DFT results

DFT (r2SCAN) predicts that an C atom in an interstitial site of the asymmetric 70° (10 -6 -4 1)/(8 -6 -2 -9) GB in hcp Ru (MLFF-screened site, rank 29 out of 94 counting from the most stable, areal solute concentration 0.99 atoms/nm²) (remark: not checked against measurements) has a segregation energy from its most stable site in bulk Ru (negative if bound) of -0.99 eV.